formula & space group & case & method & remark & result \\
\hline
MgHf$_{4}$Zr$_{5}$(101) & P4/mmm, tetragonal & 9.3 Å thick & r²SCAN & - & average nearest-neighbor distance 3.054 Å; separation of the film's two opposite outermost atomic planes 8.477 Å; shortest interatomic distance d$_{min}$ 2.974 Å \\
Ta$_{3}$S$_{4}$(0001) & P6$_{3}$/m, hexagonal & 8.3 Å thick & PET-OMat-S (machine-learned potential) & - & surface energy per unit area 1.00 J/m² \\
CuInSn$_{2}$ & P4/mmm, tetragonal & neutral In monovacancy (V$_{In}$), 32-atom supercell & LDA & - & mean density of states in a window of roughly ±0.4 eV centred on E$_{F}$ 0.405 states/eV per atom \\
Ca2MnI6 & P-31m & - & rVV10 & - & magnetic moment 0.56 μB per atom \\
Hf$_{6}$ZrN$_{7}$ & C2/m, monoclinic & neutral Zr-on-Hf antisite (Zr$_{Hf}$) (site 3 of 3), supercell size: 42 atoms, reference: pure elements & r²SCAN & - & E$_{f}$ -0.19 eV \\
LuOH & R-3m, rhombohedral & - & DD-RSH-CAM+SOC & - & theoretical E$_{gap}$ 4.96 eV \\
AgAlO2 & Pna21 & - & MACE-MPA-0 (machine-learned potential) & - & formation energy from the elements -2.03 eV/atom \\
Ca$_{4}$MoW$_{2}$SeO$_{16}$ & P2, monoclinic & - & AM05 & doubtful: it includes the strain energy of another functional's geometry & energy relative to the composition-weighted average of Ca$_{2}$MoWO$_{8}$ and Ca$_{2}$WSeO$_{8}$ in their P2/c forms -1.045 meV atom⁻¹ \\
CdMn$_{2}$Br$_{6}$ & - & ultrathin sheet & HSEsol & - & theoretical widest gap in the density of states around E$_{F}$ 4.066 eV; theoretical electronic gap between occupied and empty levels 4.066 eV; largest local magnetic moment (spin contribution) 4.635 Bohr magnetons \\
Sc$_{2}$Cu$_{2}$In & P4/mbm, tetragonal & - & r2SCAN+D3(BJ)+SOC & - & theoretical E$_{gap}$ 0.00 eV \\
In$_{2}$Ga$_{3}$Sb$_{5}$ & I-4m2, tetragonal & neutral Ga monovacancy (V$_{Ga}$) (site 2 of 2), supercell size: 30 atoms, reference: pure elements & GGA-PBEsol & - & E$_{f}$ 2.19 eV \\
KAg2PSe4 & I-42m & (100) surface, 6.8 Å film & HISS & doubtful: it includes the strain energy of another functional's geometry & surface energy per unit area 0.16 J/m² \\
GaAlB2As4 & Amm2 & Pb substituting for Ga, 1 in 4 & GGA-PBEsol & - & substitutional energy 2.42 eV \\
WSi$_{2}$O$_{6}$ & C2/c, monoclinic & - & r2SCAN+rVV10 & - & theoretical smallest valence-to-conduction band gap at the same k-point 0.446 eV \\
FeBiO$_{4}$ & Cmmm, orthorhombic & - & GGA-PBEsol & doubtful & Hill-averaged shear modulus G$_{H}$ 67.06 GPa; VRH Young's modulus 174.8 GPa; Hill-averaged Poisson ratio 0.304; longitudinal wave velocity of the polycrystalline aggregate 5.564 km s⁻¹; isotropic aggregate V$_{S}$ 2.954 km s⁻¹; θ$_{D}$^el 431.2 K \\
PtPdNi2Si2 & P4mm & neutral Si-on-Pt antisite, 24-atom cell & LAK & - & mean density of states in a window of roughly ±0.4 eV centred on E$_{F}$ 0.303 states/eV per atom \\